First-principles data

compound, space group, system, theory, result
YAgO2, P63/mmc, at 4 GPa, PBEsol, mean atomic volume 16 Å^3/atom
trigonal RuPbTeO6, "P312, #149", -, LAK, highest spin magnetic moment among all atomic sites 1.555 μB